Simulation summary

With TASK on r2SCAN geometries, we obtain for InGaZnO4 (R3m) doped with lead to 7.7×10²⁰ atoms/cm³ (6.25% of the gallium sites) (crystalline, separate Ga and Zn layers, periodic dopants (q = 0), undoped r2SCAN cell, w/o SOC) (remark: not checked against measurements) a computed minority-spin in-gap impurity band centroid above the valence band edge of 2.20 eV, a computed lower edge of the spin-down (minority) in-gap impurity band relative to EV of 1.95 eV, a computed top of the minority-spin in-gap impurity band relative to the VBM of 2.25 eV, an occupied fraction of the minority-spin impurity band in the gap of 0.0 %, a Pb contribution to the minority-spin impurity band in the band gap of 34 % and a total projected weight on Pb's neighbors of the in-gap impurity states in the minority spin channel of 46 %.
With TASK on r2SCAN geometries, we obtain for α-Ga2O3 (R-3c) with Ce on 6.25% of the Ga sites (2.6×10²¹ cm⁻³) (periodic array of neutral dopants, at the undoped r2SCAN lattice, no spin-orbit coupling) (remark: not checked against measurements; dopant states pin the Fermi level, so the carrier count is an estimate; the valence band edge is ill-defined) a computed minority-spin in-gap impurity band centroid above the valence band edge of 0.25 eV, a computed lower edge of the spin-down (minority) in-gap impurity band relative to EV of 0.04 eV, a computed top of the minority-spin in-gap impurity band relative to the VBM of 0.37 eV, an occupied fraction of the minority-spin impurity band in the gap of 100 %, a Ce contribution to the minority-spin impurity band in the band gap of 7 % and a total projected weight on Ce's neighbors of the in-gap impurity states in the minority spin channel of 49 %.
With LAK on r2SCAN geometries, we obtain for cubic BN (F-43m) with Zn on 3.12% of the B sites (2.7×10²¹ cm⁻³) (periodic array of neutral dopants, at the undoped r2SCAN lattice, no spin-orbit coupling) (remark: not checked against measurements; its carriers are neither clearly free nor bound; the valence band edge is ill-defined) a computed minority-spin in-gap impurity band centroid above the valence band edge of 0.35 eV, a computed lower edge of the spin-down (minority) in-gap impurity band relative to EV of 0.23 eV, a computed top of the minority-spin in-gap impurity band relative to the VBM of 0.56 eV, an occupied fraction of the minority-spin impurity band in the gap of 52 %, a Zn contribution to the minority-spin impurity band in the band gap of 19 % and a total projected weight on Zn's neighbors of the in-gap impurity states in the minority spin channel of 38 %.
With r²SCAN, we obtain for heavily doped Si (Fd-3m) with Mg substituting for 1.56% of the host atoms (7.7×10²⁰ cm⁻³) (periodically repeated neutral dopants, lattice constants fixed at the undoped r2SCAN values, no SOC) (remark: not checked against measurements; its carriers are neither clearly free nor bound; the valence band edge is ill-defined) a computed minority-spin in-gap impurity band centroid above the valence band edge of 0.32 eV, a computed lower edge of the spin-down (minority) in-gap impurity band relative to EV of 0.18 eV, a computed top of the minority-spin in-gap impurity band relative to the VBM of 0.50 eV, an occupied fraction of the minority-spin impurity band in the gap of 7 %, a Mg contribution to the minority-spin impurity band in the band gap of 6 % and a total projected weight on Mg's neighbors of the in-gap impurity states in the minority spin channel of 35 %.
Calculations on heavily Te-doped AlN (P6₃mc) at a doping level of 6.7×10²⁰ cm⁻³ (1.39% of N replaced) (neutral dopants repeated periodically, r2SCAN lattice constants of the undoped host, site symmetry m (Cs), SOC neglected) with TASK on r2SCAN geometries (remark: not checked against measurements) yield a computed minority-spin in-gap impurity band centroid above the valence band edge of 0.70 eV, a computed lower edge of the spin-down (minority) in-gap impurity band relative to EV of 0.49 eV, a computed top of the minority-spin in-gap impurity band relative to the VBM of 0.93 eV, an occupied fraction of the minority-spin impurity band in the gap of 100 %, a Te contribution to the minority-spin impurity band in the band gap of 40 % and a total projected weight on Te's neighbors of the in-gap impurity states in the minority spin channel of 6 %.
With LAK on r2SCAN+rVV10 geometries, we obtain for 2H-MoTe2 (P63/mmc) doped on the Mo site to V/(V + Mo) = 12.5% (1.6×10²¹ cm⁻³) (layered bulk, neutral dopants in a periodic supercell, undoped r2SCAN+rVV10 lattice parameters, without SOC) (remark: not checked against measurements; its carriers are neither clearly free nor bound; the valence band edge is ill-defined) a computed minority-spin in-gap impurity band centroid above the valence band edge of 0.18 eV, a computed lower edge of the spin-down (minority) in-gap impurity band relative to EV of 0.10 eV, a computed top of the minority-spin in-gap impurity band relative to the VBM of 0.34 eV, an occupied fraction of the minority-spin impurity band in the gap of 3 %, a V contribution to the minority-spin impurity band in the band gap of 18 % and a total projected weight on V's neighbors of the in-gap impurity states in the minority spin channel of 15 %.